Simulation summary

According to r2SCAN+rVV10, SnSiTe3 [P-31m] has a shear modulus of 12 GPa and a Young's modulus of 32 GPa.
At the r2SCAN meta-GGA level, CdTi4N3 [P63/mmc] shows a shear modulus of 113 GPa and a Young's modulus of 283 GPa.
At the r2SCAN meta-GGA level, B2 PdLi shows a shear modulus of 32 GPa and a Young's modulus of 85 GPa.
At the r2SCAN meta-GGA level, triclinic ordered Mn2Ga0.5Al0.5 [P-1] shows a shear modulus of 56 GPa and a Young's modulus of 138 GPa.
According to r2SCAN meta-GGA, tetragonal GaHfRh2 [I4/mmm] has a shear modulus of 84 GPa and a Young's modulus of 223 GPa.
At the r2SCAN meta-GGA level, cubic FeMoTa6 [Pm-3] shows a shear modulus of 60 GPa and a Young's modulus of 165 GPa.
According to r2SCAN+U, monoclinic K2Co3V2O10H2 [C2/m] has a shear modulus of 32 GPa and a Young's modulus of 83 GPa.
At the r2SCAN+rVV10 level, monoclinic AuLa4I5 [C2/m] shows a shear modulus of 13 GPa and a Young's modulus of 33 GPa.
At the r2SCAN meta-GGA level, rhombohedral Ir3NiNp2 [R-3m] shows a shear modulus of 79 GPa and a Young's modulus of 209 GPa.
According to r2SCAN meta-GGA, MgFe2O6 [P-31m] has a shear modulus of 82 GPa and a Young's modulus of 208 GPa.
According to r2SCAN meta-GGA, tetragonal CuNaO [I4/mmm] has a shear modulus of 25 GPa and a Young's modulus of 64 GPa.
According to r2SCAN meta-GGA, triclinic ordered CuGa0.875Al0.125O2 [P1] has a shear modulus of 28 GPa and a Young's modulus of 76 GPa.
According to r2SCAN+rVV10, triclinic Sc2Te5O13 [P-1] has a shear modulus of 39 GPa and a Young's modulus of 94 GPa.
According to r2SCAN+rVV10, rhombohedral Os3Te8 [R-3] has a shear modulus of 58 GPa and a Young's modulus of 141 GPa.
According to r2SCAN meta-GGA, rhombohedral Be3Fe2B [R-3m] has a shear modulus of 187 GPa and a Young's modulus of 420 GPa.
At the r2SCAN meta-GGA level, orthorhombic LaGe3 [Cmcm] shows a shear modulus of 45 GPa and a Young's modulus of 111 GPa.
According to r2SCAN meta-GGA, triclinic Cu3FeSi8P12 [P1] has a shear modulus of 64 GPa and a Young's modulus of 159 GPa.
At the r2SCAN meta-GGA level, α-NiS shows a shear modulus of 51 GPa and a Young's modulus of 133 GPa.
According to r2SCAN meta-GGA, trigonal Fe7Tc2 [P-3m1] has a shear modulus of 98 GPa and a Young's modulus of 254 GPa.
At the r2SCAN meta-GGA level, orthorhombic Cu5Pd5Y2 [Pmmm] shows a shear modulus of 54 GPa and a Young's modulus of 144 GPa.
At the r2SCAN meta-GGA level, monoclinic Ta5TiC4 [C2/m] shows a shear modulus of 136 GPa and a Young's modulus of 348 GPa.
According to r2SCAN+rVV10, trigonal Pb2Sb2Te5 [P-3m1] has a shear modulus of 22 GPa and a Young's modulus of 56 GPa.
According to DFT-LDA, rhombohedral Ti2ZrC2 [R-3m] has a shear modulus of 70 GPa and a Young's modulus of 182 GPa.
At the r2SCAN meta-GGA level, tetragonal ZnCu2Pt [P4/mmm] shows a shear modulus of 73 GPa and a Young's modulus of 192 GPa.